Simulation summary

Q: What does r2SCAN-D4/SMD//B3LYP-D4 give for Si–Ge bond scission in SiH(GeH3)2-GeH3, a molecular model of SiGe, via acidic hydrolysis with H3O⁺ in water (3 further explicit waters, etchant at 1 mol/L, direct path with no adduct) (remark: this method missed its lab check; probably too high, as the hydronium must stay beside the bond; ωB97M-V's barriers for Ge and SiGe are far above those from measured etch rates)?
A: The overall free-energy barrier ΔG‡ (25 °C, largest climb from the reactants or any earlier minimum) is 165.8 kJ/mol and the log10 of the pseudo-first-order Eyring rate constant per bond in s⁻¹ at 25 °C and 1 mol/L etchant is -16.3.

Task: estimate the PBE0-D3(BJ)/SMD//B3LYP-D4 result for the wet-etch step in which HCl in water breaks the Zn-S bond of the ZnS cluster model Zn(OH)(H2O)2-SH (3 further explicit waters, etchant at 1 mol/L, its parts already together, an alternative to the lowest path found, a path on which the metal first binds the new group) (remark: this method missed its lab check; the metal has fewer neighbors than in many solids, so may react far more easily than its film; the metal may hold too few waters; ωB97M-V's barriers on metals are below measured ones).
Answer: overall free-energy barrier ΔG‡ (25 °C, largest climb from the reactants or any earlier minimum) 73.4 kJ/mol

Task: estimate the ωB97M-V/C-PCM//B3LYP-D4 result for the aqueous cleavage of the Si-C bond of SiF3-CH2F (a cluster model of a low-k film, as made or after a plasma) by F⁻ (3 further explicit waters, etchant at 1 mol/L, associative path) (remark: this method missed its lab check).
Answer: overall free-energy barrier ΔG‡ (25 °C, largest climb from the reactants or any earlier minimum) 114.7 kJ/mol and log10 of the pseudo-first-order Eyring rate constant per bond in s⁻¹ at 25 °C and 1 mol/L etchant -7.3

Task: estimate the PBE0-D3(BJ)/SMD//B3LYP-D4 result for the aqueous cleavage of the Si-N bond of SiF3-NHSi(OH)3 (a cluster model of silicon nitride) by H3PO4 (3 further explicit waters, etchant at 1 mol/L, associative path) (remark: this method missed its lab check; another path, with a much lower barrier, may be taken instead; ωB97M-V's Si-N barriers are far below those from measured etch rates).
Answer: overall free-energy barrier ΔG‡ (25 °C, largest climb from the reactants or any earlier minimum) 30.3 kJ/mol and log10 of the pseudo-first-order Eyring rate constant per bond in s⁻¹ at 25 °C and 1 mol/L etchant 7.5

Q: What does PBE0-D3(BJ)/SMD//B3LYP-D4 give for Si–N bond cleavage by H3PO4 together with H3O⁺ in the silicon nitride cluster model Si(NHSiH3)2F-NHSiH3 in aqueous solution (3 further explicit waters, etchant at 1 mol/L, its parts already together, associative path) (remark: this method missed its lab check; ωB97M-V's Si-N barriers are far below those from measured etch rates)?
A: The overall free-energy barrier ΔG‡ (25 °C, largest climb from the reactants or any earlier minimum) is 30.6 kJ/mol and the decadic logarithm of the Eyring–Polanyi rate per bond in s⁻¹ at 25 °C with the pre-formed etchant complex at 1 mol dm⁻³ is 7.4.

Q: What does PBE0-D3(BJ)/SMD//B3LYP-D4 give for the aqueous cleavage of the Ge-Ge bond of GeH(GeH3)2-GeH3 (a cluster model of germanium) by acid hydrolysis with H3O⁺ (3 further explicit waters, etchant at 1 mol/L, dissociative path) (remark: this method missed its lab check; ωB97M-V's barriers for Ge and SiGe are far above those from measured etch rates)?
A: The overall free-energy barrier ΔG‡ (25 °C, largest climb from the reactants or any earlier minimum) is 187.3 kJ/mol and the log10 of the pseudo-first-order Eyring rate constant per bond in s⁻¹ at 25 °C and 1 mol/L etchant is -20.0.

Task: estimate the ωB97M-V/SMD//B3LYP-D4 result for Mo-O bond breaking by H2O in the water-solvated MoO2(OH)-OMoO2OH cluster model of MoO3 (6 further explicit waters, in pure water, hydrolysis) (remark: this method missed its lab check; the metal has fewer neighbors than in many solids, so may react far more easily than its film; the metal may hold too few waters; ωB97M-V's barriers on metals are below measured ones; forms with a further bridge, which can be much lower, were left out).
Answer: overall free-energy barrier ΔG‡ (25 °C, largest climb from the reactants or any earlier minimum) 48.8 kJ/mol and log10 of the Eyring rate constant per bond (s⁻¹) in pure water at 25 °C 4.2

Q: What does r2SCAN-D4/SMD//B3LYP-D4 give for the aqueous cleavage of the Si-Si bond of Si(NH2)3-SiH3 (a cluster model of silicon-rich nitride) by water (3 further explicit waters, in pure water, an alternative to the lowest path found, associative path) (remark: this method missed its lab check)?
A: The overall free-energy barrier ΔG‡ (25 °C, largest climb from the reactants or any earlier minimum) is 74.3 kJ/mol.

Q: What does LC-ωPBE-D3(BJ)/SMD//B3LYP-D4 give for Si–N bond scission in SiF3-NHBH2, a molecular model of SiBN, via acidic hydrolysis with H3O⁺ in water (3 further explicit waters, etchant at 1 mol/L, associative path) (remark: this method missed its lab check; probably too high, as the hydronium must stay beside the bond; ωB97M-V's Si-N barriers are far below those from measured etch rates)?
A: The overall free-energy barrier ΔG‡ (25 °C, largest climb from the reactants or any earlier minimum) is 92.8 kJ/mol and the log10 of the pseudo-first-order Eyring rate constant per bond in s⁻¹ at 25 °C and 1 mol/L etchant is -3.5.

Q: What does PBE0-D3(BJ)/SMD//B3LYP-D4 give for the aqueous cleavage of the Al-P bond of AlCl2(H2O)-PH2 (a cluster model of AlP) by OH⁻ (3 further explicit waters, etchant at 1 mol/L, an alternative to the lowest path found, hydrolysis) (remark: this method missed its lab check; the metal has fewer neighbors than in many solids, so may react far more easily than its film; the metal may hold too few waters; ωB97M-V's barriers on metals are below measured ones)?
A: The overall free-energy barrier ΔG‡ (25 °C, largest climb from the reactants or any earlier minimum) is 53.2 kJ/mol.

Task: estimate the PBE0-D3(BJ)/SMD//B3LYP-D4 result for Si-O bond breaking by OH⁻ in the water-solvated Si(CH3)(OH)2-OSiH3 cluster model of a low-permittivity organosilicate (1 further explicit water, etchant at 1 mol/L, associative path) (remark: this method missed its lab check; with so few waters the barrier may be far off).
Answer: overall free-energy barrier ΔG‡ (25 °C, largest climb from the reactants or any earlier minimum) 58.0 kJ/mol and log10 of the pseudo-first-order Eyring rate constant per bond in s⁻¹ at 25 °C and 1 mol/L etchant 2.6

Task: estimate the PBE0-D3(BJ)/SMD//B3LYP-D4 result for the aqueous cleavage of the Si-Ge bond of SiH(GeH3)2-GeH3 (a cluster model of SiGe) by water (helped by NH3) (3 further explicit waters, etchant at 1 mol/L, direct path with no adduct) (remark: this method missed its lab check; ωB97M-V's barriers for Ge and SiGe are far above those from measured etch rates).
Answer: overall free-energy barrier ΔG‡ (25 °C, largest climb from the reactants or any earlier minimum) 76.1 kJ/mol and log10 of the pseudo-first-order Eyring rate constant per bond in s⁻¹ at 25 °C and 1 mol/L etchant -0.5

Q: What does LC-ωPBE-D3(BJ)/SMD//B3LYP-D4 give for the aqueous cleavage of the Ge-Ge bond of Ge(OGeH3)2(GeH3)-GeH3 (a cluster model of germanium under its native oxide) by F⁻ (3 further explicit waters, etchant at 1 mol/L, direct path with no adduct) (remark: this method missed its lab check; ωB97M-V's barriers for Ge and SiGe are far above those from measured etch rates)?
A: The overall free-energy barrier ΔG‡ (25 °C, largest climb from the reactants or any earlier minimum) is 136.5 kJ/mol and the log10 of the pseudo-first-order Eyring rate constant per bond in s⁻¹ at 25 °C and 1 mol/L etchant is -11.1.

Q: What does ωB97M-V/C-PCM//B3LYP-D4 give for Hf silicate Hf-O scission by HF with H3O⁺ (aqueous, cluster model Hf(OSiH3)2(OH)-OSiH3) (3 further explicit waters, etchant at 1 mol/L, its parts already together, a second alternative to the lowest path found, a path on which the metal first binds the new group) (remark: this method missed its lab check; the metal has fewer neighbors than in many solids, so may react far more easily than its film; the metal may hold too few waters; ωB97M-V's barriers on metals are below measured ones; forms with a further bridge, which can be much lower, were left out)?
A: The overall free-energy barrier ΔG‡ (25 °C, largest climb from the reactants or any earlier minimum) is 30.2 kJ/mol.

Task: estimate the r2SCAN-D4/SMD//B3LYP-D4 result for the aqueous cleavage of the Si-Si bond of Si(OH)2-Si on an edge of a ten-atom cage cut from silicon and capped with H, as on a (100) face (a cluster model of silicon) by OH⁻ with N(CH3)4⁺ (3 further explicit waters, etchant at 1 mol/L, its parts already together, associative path) (remark: this method missed its lab check).
Answer: overall free-energy barrier ΔG‡ (25 °C, largest climb from the reactants or any earlier minimum) 59.6 kJ/mol and decadic logarithm of the Eyring–Polanyi rate per bond in s⁻¹ at 25 °C with the pre-formed etchant complex at 1 mol dm⁻³ 2.4

Task: estimate the ωB97M-V/SMD//B3LYP-D4 result for the B-O bond-breaking reaction in wet etching of borosilicate glass (modeled as a B(OH)2-OSi(OH)3 cluster) by aqueous HF (6 further explicit waters, etchant at 1 mol/L, associative path) (remark: this method missed its lab check).
Answer: overall free-energy barrier ΔG‡ (25 °C, largest climb from the reactants or any earlier minimum) 40.0 kJ/mol, log10 of the pseudo-first-order Eyring rate constant per bond in s⁻¹ at 25 °C and 1 mol/L etchant 5.8 and dilute-limit log k at 25 °C (k = second-order Eyring rate constant per bond in M⁻¹ s⁻¹) 5.8

Q: What does ωB97M-V/SMD//B3LYP-D4 give for the Ti-N bond-breaking reaction in wet etching of an oxidized titanium nitride surface (modeled as the cluster Ti(OH)3-NHTi(OH)3) by aqueous H2SO4 (3 further explicit waters, etchant at 1 mol/L, its parts already together, a path on which the metal first binds the new group) (remark: this method missed its lab check; the metal has fewer neighbors than in many solids, so may react far more easily than its film; the metal may hold too few waters; ωB97M-V's barriers on metals are below measured ones; forms with a further bridge, which can be much lower, were left out)?
A: The overall free-energy barrier ΔG‡ (25 °C, largest climb from the reactants or any earlier minimum) is 29.5 kJ/mol and the decadic logarithm of the Eyring–Polanyi rate per bond in s⁻¹ at 25 °C with the pre-formed etchant complex at 1 mol dm⁻³ is 7.6.

Task: estimate the DLPNO-CCSD(T)/CBS//B3LYP-D4 plus ωB97M-V/SMD solvation result for Si-N bond breaking by H2O (aqueous, Si3N4 cluster model Si(NH2)3-NH2) (1 further explicit water, in pure water, associative path) (remark: this method missed its lab check; ωB97M-V's Si-N barriers are far below those from measured etch rates).
Answer: overall free-energy barrier ΔG‡ (25 °C, largest climb from the reactants or any earlier minimum) 98.2 kJ/mol and log10 of the Eyring rate constant per bond (s⁻¹) in pure water at 25 °C -4.4

Task: estimate the ωB97M-V/SMD//B3LYP-D4 result for aqueous Si–N bond cleavage by HF at a Si(OH)-NH corner site of the Si4(NH)6 cage model of silicon nitride (other corners H-terminated) (3 further explicit waters, etchant at 1 mol/L, an alternative to the lowest path found, associative path) (remark: this method missed its lab check; ωB97M-V's Si-N barriers are far below those from measured etch rates).
Answer: overall free-energy barrier ΔG‡ (25 °C, largest climb from the reactants or any earlier minimum) 20.1 kJ/mol

Q: What does ωB97M-V/SMD//B3LYP-D4 give for the aqueous oxidation of the Ge-H bond of GeH2(GeH3)-H (a cluster model of germanium) by peracetic acid with HF (3 further explicit waters, etchant at 1 mol/L, its parts already together, one-step oxidation) (remark: this method missed its lab check; B3LYP-D4 and ωB97M-V disagree, so the saddle may be misplaced; probably too high, as this functional overestimates saddles with a long O-O bond; ωB97M-V's barriers for Ge and SiGe are far above those from measured etch rates)?
A: The overall free-energy barrier ΔG‡ (25 °C, largest climb from the reactants or any earlier minimum) is 131.2 kJ/mol and the decadic logarithm of the Eyring–Polanyi rate per bond in s⁻¹ at 25 °C with the pre-formed etchant complex at 1 mol dm⁻³ is -10.2.

Task: estimate the ωB97M-V/C-PCM//B3LYP-D4 result for the reaction of the H2PO4⁻ anion with TaO(OH)2–OTaO(OH)2 (model compound for Ta2O5) that cleaves the Ta–O linkage in water (3 further explicit waters, etchant at 1 mol/L, an alternative to the lowest path found, a path on which the metal first binds the new group) (remark: this method missed its lab check; rough, as a constrained structure stands in for a saddle; the metal has fewer neighbors than in many solids, so may react far more easily than its film; the metal may hold too few waters; ωB97M-V's barriers on metals are below measured ones; forms with a further bridge, which can be much lower, were left out).
Answer: overall free-energy barrier ΔG‡ (25 °C, largest climb from the reactants or any earlier minimum) 91.4 kJ/mol

Q: What does ωB97M-V/C-PCM//B3LYP-D4 give for Si-N bond breaking at SiF2-NH of the SiF2NH(SiH2NH)3 ring, a model cluster for silicon nitride, by HF in the presence of H3O⁺ in water (3 further explicit waters, etchant at 1 mol/L, its parts already together, associative path) (remark: this method missed its lab check; another path, with a much lower barrier, may be taken instead; ωB97M-V's Si-N barriers are far below those from measured etch rates)?
A: The overall free-energy barrier ΔG‡ (25 °C, largest climb from the reactants or any earlier minimum) is 40.7 kJ/mol and the decadic logarithm of the Eyring–Polanyi rate per bond in s⁻¹ at 25 °C with the pre-formed etchant complex at 1 mol dm⁻³ is 5.7.

Task: estimate the r2SCAN-D4/SMD//B3LYP-D4 result for aqueous-phase scission of the yttrium–oxygen bond in Y(OH)2(H2O)-OY(OH)2(H2O) (a molecular model for Y2O3) by H2O2 (whose oxygen–oxygen bond stays intact) (3 further explicit waters, etchant at 1 mol/L, an alternative to the lowest path found, a path on which the metal first binds the new group) (remark: this method missed its lab check; the metal has fewer neighbors than in many solids, so may react far more easily than its film; the metal may hold too few waters; ωB97M-V's barriers on metals are below measured ones; forms with a further bridge, which can be much lower, were left out).
Answer: overall free-energy barrier ΔG‡ (25 °C, largest climb from the reactants or any earlier minimum) 42.7 kJ/mol

Task: estimate the PBE0-D3(BJ)/SMD//B3LYP-D4 result for peroxyacetic acid/HF oxidation of the Si-Si bond in the silicon cluster model SiHF2-SiH3, in water (3 further explicit waters, etchant at 1 mol/L, its parts already together, multistep oxidation) (remark: this method missed its lab check).
Answer: overall free-energy barrier ΔG‡ (25 °C, largest climb from the reactants or any earlier minimum) 42.4 kJ/mol and decadic logarithm of the Eyring–Polanyi rate per bond in s⁻¹ at 25 °C with the pre-formed etchant complex at 1 mol dm⁻³ 5.4

Task: estimate the ωB97M-V/SMD//B3LYP-D4 result for the aqueous cleavage of the Si-O bond of Si(CH3)2(OH)-OH (a cluster model of a low-k organosilicate) by OH⁻ (3 further explicit waters, etchant at 1 mol/L, associative path) (remark: this method missed its lab check).
Answer: overall free-energy barrier ΔG‡ (25 °C, largest climb from the reactants or any earlier minimum) 61.7 kJ/mol, log10 of the pseudo-first-order Eyring rate constant per bond in s⁻¹ at 25 °C and 1 mol/L etchant 2.0 and dilute-limit log k at 25 °C (k = second-order Eyring rate constant per bond in M⁻¹ s⁻¹) 2.0

Task: estimate the r2SCAN-D4/SMD//B3LYP-D4 result for the aqueous oxidation of the Si-Ge bond of SiH(GeH3)(OH)-GeH3 (a cluster model of SiGe) by ClO⁻ (3 further explicit waters, etchant at 1 mol/L, one-step oxidation) (remark: this method missed its lab check; only the oxidant's O transfer was searched, and its Cl transfer may be much faster; ωB97M-V's barriers for Ge and SiGe are far above those from measured etch rates).
Answer: overall free-energy barrier ΔG‡ (25 °C, largest climb from the reactants or any earlier minimum) 38.7 kJ/mol and log10 of the pseudo-first-order Eyring rate constant per bond in s⁻¹ at 25 °C and 1 mol/L etchant 6.0

Task: estimate the r2SCAN-D4/SMD//B3LYP-D4 result for the aqueous oxidation of the Si-Ge bond of SiH3-GeH3 (a cluster model of SiGe) by ClO⁻ (3 further explicit waters, etchant at 1 mol/L, an alternative to the lowest path found, multistep oxidation) (remark: this method missed its lab check; the vibrations don't confirm a saddle; only the oxidant's O transfer was searched, and its Cl transfer may be much faster; ωB97M-V's barriers for Ge and SiGe are far above those from measured etch rates).
Answer: overall free-energy barrier ΔG‡ (25 °C, largest climb from the reactants or any earlier minimum) 40.0 kJ/mol

Q: What does LC-ωPBE-D3(BJ)/SMD//B3LYP-D4 give for the reaction of the HF2⁻ anion with GeF3–OGe(OH)3 (model compound for GeO2) that cleaves the Ge–O linkage in water (3 further explicit waters, etchant at 1 mol/L, associative path) (remark: this method missed its lab check)?
A: The free energy of activation ΔG_act (25 °C, max. rise from reactants or any prior minimum, even off-path) is 50.5 kJ/mol and the log10 of the pseudo-first-order Eyring rate constant per bond in s⁻¹ at 25 °C and 1 mol/L etchant is 3.9.

Q: What does ωB97M-V/SMD//B3LYP-D4 give for the aqueous cleavage of the Si-O bond of Si(CH2Cl)(CH3)2-OSiH3 (a cluster model of a silylated oxide or low-k film) by OH⁻ (3 further explicit waters, etchant at 1 mol/L, associative path) (remark: this method missed its lab check)?
A: The overall free-energy barrier ΔG‡ (25 °C, largest climb from the reactants or any earlier minimum) is 63.7 kJ/mol, the log10 of the pseudo-first-order Eyring rate constant per bond in s⁻¹ at 25 °C and 1 mol/L etchant is 1.6 and the dilute-limit log k at 25 °C (k = second-order Eyring rate constant per bond in M⁻¹ s⁻¹) is 1.6.

Q: What does ωB97M-V/C-PCM//B3LYP-D4 give for Si–H bond cleavage in SiH2(OH)-H by H2O in aqueous solution (3 further explicit waters, in pure water, an alternative to the lowest path found, direct path with no adduct) (remark: this method missed its lab check)?
A: The overall free-energy barrier ΔG‡ (25 °C, largest climb from the reactants or any earlier minimum) is 117.6 kJ/mol.

Task: estimate the LC-ωPBE-D3(BJ)/SMD//B3LYP-D4 result for the reaction in water in which H2O2, acting with HF, oxidizes the Si–Ge bond of SiH(GeH3)(OH)-GeH3 (a molecular model of SiGe) (3 further explicit waters, etchant at 1 mol/L, its parts already together, multistep oxidation) (remark: this method missed its lab check; ωB97M-V's barriers for Ge and SiGe are far above those from measured etch rates).
Answer: overall free-energy barrier ΔG‡ (25 °C, largest climb from the reactants or any earlier minimum) 105.7 kJ/mol and decadic logarithm of the Eyring–Polanyi rate per bond in s⁻¹ at 25 °C with the pre-formed etchant complex at 1 mol dm⁻³ -5.7

Q: What does PBE0-D3(BJ)/SMD//B3LYP-D4 give for Si–Ge bond scission in Si(OH)3-GeH3, a molecular model of SiGe, via acidic hydrolysis with H3O⁺ in water (3 further explicit waters, etchant at 1 mol/L, associative path) (remark: this method missed its lab check; probably too high, as the hydronium must stay beside the bond; ωB97M-V's barriers for Ge and SiGe are far above those from measured etch rates)?
A: The overall free-energy barrier ΔG‡ (25 °C, largest climb from the reactants or any earlier minimum) is 123.5 kJ/mol and the log10 of the pseudo-first-order Eyring rate constant per bond in s⁻¹ at 25 °C and 1 mol/L etchant is -8.8.